Calculated properties

Compound, Symmetry, Case, Method, on-site spring constant k_min of arsenic in the most compliant direction [eV/Å²], on-site force constant of As along the intermediate principal axis [eV/Å²], on-site force constant of As along the stiffest direction [eV/Å²]
ZnInGaO4, "R3m, No. 160", "As on the In site (AsIn), ordered model, charge q = 0", PBEsol, 8.7, 10.7, 11.5